Task: estimate the r2SCAN+rVV10 result for Au2O(TeO3)2 (Pba2).
Answer: electron mass within layers 0.73 m_e, electron density of states mass 0.88 m_e, effective density of conduction states at 300 K 2.1e+19 per cm³, distance to the next conduction band 0.44 eV, hole mass 3.8 m_e and hole mass within layers 4.4 m_e

Task: estimate the r2SCAN+rVV10 result for Ag2PdBr8 (C2/m).
Answer: electron mass within layers 1.3 m_e, electron density of states mass 3.1 m_e, effective density of conduction states at 300 K 1.4e+20 per cm³, distance to the next conduction band 0.23 eV, hole mass 2.9 m_e and hole mass within layers 3.3 m_e

Q: What does r2SCAN+rVV10 give for C7H7N2O8Pr (P-1)?
A: The electron mass within layers is 9.0 m_e, the electron density of states mass is 7.4 m_e, the effective density of conduction states at 300 K is 5e+20 per cm³, the distance to the next conduction band is 0.11 eV, the hole mass is 45 m_e and the hole mass within layers is 49 m_e.

Task: estimate the r2SCAN+rVV10 result for Pb6O4(BO3)(NO3) (Pmmn).
Answer: electron mass within layers 1.4 m_e, electron density of states mass 2.0 m_e, effective density of conduction states at 300 K 7.3e+19 per cm³, distance to the next conduction band 0.46 eV, hole mass 3.3 m_e and hole mass within layers 2.6 m_e